Simulation summary

DFT (r2SCAN) run on Hf4Ir3Rh3 (Cmmm, No. 65), superlattice, 1/1 stacking finished: mean bond length at the Ir site for 14-fold coordination = 2.982 Å